Simulation summary

At the HSE06 level, a substitutional Co dopant in germanium (at the measured lattice, charge -1, spin 1, about C3v symmetry, nucleus: Co with 4 Ge at 2.36 to 2.39 Å, part of the defect and with the most spin) (remark: not checked against measurements; sensitive to the k-mesh; rough, as it's sensitive to the k-mesh) shows a ⁵⁹Co NQCC of 31.0 MHz and a ηQ of 0.00.

At the optB88-vdW//rev-vdW-DF2 level, IrF6 on CO/Ir(111) at a precoverage of 5.8 CO/nm² (surface cell area 1.03 nm²) (remark: the same calculation in rev-vdW-DF2 missed its lab check on clean surfaces; it binds differently on the clean surface) shows a shift in adsorption energy vs. the clean surface (positive if weaker) of 0.01 eV.

According to PBEsol (partly with r2SCAN force constants) + T-matrix and Boltzmann transport, Au substituting for Hf in monoclinic hafnium dioxide (q = -3, Au relaxed into a vacancy–Au_i-like complex, phonon–electron scattering omitted, n_def = 1 × 10^20 cm^-3, directional avg.) (remark: the same calculation in r2SCAN missed its lab check on dopants that give free carriers; the defect's scattering is probably a little low; the host's anharmonic force constants fit less well than usual) has a κL reduction at 300 K of 39 % and a 1/κ_defective − 1/κ_pristine at 300 K of 50 m K/kW.

At the HISS level, Re substituting for Ti in rutile titania (P42/mnm, No. 136) (net spin moment: 0 μB for charge +3, 1 μB for charge +2) (remark: depends on the cell's size; the host also self-traps holes; such values missed their lab check) shows a FWHM at 0 K of the luminescence from hole capture by a centre of charge +2 of 0.56 eV.

According to harmonic transition-state theory on RPBE//rev-vdW-DF2, the reaction Ru(cymene)(tmm)* → Ru(cyclo[C(CH(CH3)2)CHCHC(CH2)CHCH])(tmm)* + H* on Ru(0001) precovered with 5.0 O per nm² (1.59 nm² cell, cymene: p-cymene, tmm: trimethylenemethane) (remark: any barrier to entering the layer is left out; may be too fast, as any rise to the separated fragments isn't counted) has a log10 of the unblocked reaction probability per gas-surface encounter at 300 °C (no blocking by the layer) of -22.1.

At the HISS level, a C dangling bond (backed by three C, a C on a Si site of the top layer) with added SH near the interface of SiO2 on the polar faces of 4H-SiC (model 4) (depth 1.1 Å in the 4H-SiC, SiO2 on Si-face (0001), interface 1) (remark: one site in one model; a metastable level in HSE06; a lower structure may be missing; its depth differs with its charge; the same calculation in HSE06 missed its lab check) shows a (+1/0) charge transition level above the VBM of 4H-SiC of 0.09 eV.

According to HSE06 on r2SCAN geometries, a Ga atom (bonded to 5 O; 3.56 Å from the defect) at interstitial H (charge -1; as a hydroxyl; nearest metals In at 2.6 Å, In at 2.7 Å, In at 2.7 Å, In at 2.7 Å and In at 2.7 Å) in In-Ga-Zn oxide (amorphous, 4:1:1 metal atomic ratio) (remark: such values missed their lab check; a learned potential made the glass; the structure isn't a minimum in HSE06; it may ionize in a larger cell; metals trap two of the electrons, and in HSE06 such forms are almost never as stable as charge +1) has a C_Q(⁷¹Ga) of -12.8 MHz.

According to r2SCAN ΔSCF on r2SCAN+rVV10 geometries, a surface O atom (bonded to H and Ga, and to Ti of the adsorbate; 0.3 Å below the adsorbate-free surface's top heavy atom) beside the adsorbed product of the step O-H* + Ti(NMe2)4 → O-Ti(NMe2)3* + HNMe2 on hydroxylated β-Ga2O3(010) (5.8 terminal OH/nm², 5.8 bridging OH/nm²) (adsorption density 0.73 nm⁻²) (remark: its lab check passed, but had no case like this; the product may have lower forms) has an O 1s core-level binding energy (CLBE, from the surface's pre-adsorption vacuum level, aligned to one measured peak) of 537.17 eV, an O 1s binding energy shift relative to the substrate peak of 1.43 eV, a ΔBE_initial(O 1s) vs. substrate peak of 0.64 eV and an O 1s final-state shift vs. the substrate line of 0.79 eV.

At the r2SCAN on r2SCAN+rVV10 geometries level, the reaction Hf-N + HCl → Hf-Cl + H-N of one molecule with one Hf-N bond in Hf2Si2O5N2 with an amorphous structure (at one Hf–N bond (2.12 Å) chosen for its low-lying transition state, where the attacked Hf has 3 O and 2 N neighbors and the leaving N has 1 Si and 2 Hf, at 99° and 135° to the bond) (remark: the same calculation in r2SCAN+rVV10 missed its lab check on reaction energies; a learned potential made the glass; the search is unsure in glasses with a metal; the attacked bond doesn't fully break) shows a reaction energy ΔE referenced to the isolated molecule and the bare glass, negative if favorable of 0.30 eV.

At the r²SCAN level, one impact of a neutral 35 eV Ar atom on amorphous SiO2 with Si-CH3 at a density of 4.1 nm⁻² (polar angle 0°, aim offset 0.1 Å from the middle of the largest open gap between the top atoms, incoming line 1.83 Å from O (1.7 Å below top) and 1.53 Å from O (2.5 Å below top), 0 K substrate, at the moment the projectile feels the largest force) (remark: not checked against measurements; one trajectory, not a mean; a learned potential made the glass) shows a potential energy relative to the slab at rest and the projectile at infinity of 15.50 eV.

At the ωB97M-V/C-PCM//B3LYP-D4 level, the aqueous oxidation of the Si-Si bond of SiH3-SiH3 (a cluster model of silicon) by HO2⁻ (1 further explicit water, etchant at 1 mol/L, multistep oxidation) (remark: this method missed its lab check; with so few waters the barrier may be far off) shows a Gibbs free energy of activation ΔG‡ at 25 °C for the greatest climb from the reactants or any previously reached minimum of 27.7 kJ mol⁻¹ and a log10 of the reaction rate per bond in 1/s from the Eyring equation at 25 °C with 1 M etchant of 7.9.

According to optB88-vdW//rev-vdW-DF2, SiCl4 adsorbed on Si-terminated CoSi2(111) precovered with 2.7 Me-amd per nm² (1.49 nm² cell, Me-amd: N,N'-dimethylacetamidinate) (remark: the same calculation in rev-vdW-DF2 missed its lab check on clean surfaces; the layer has a lower arrangement that the search missed) has an energy of adsorption (negative = exothermic) of -1.09 eV.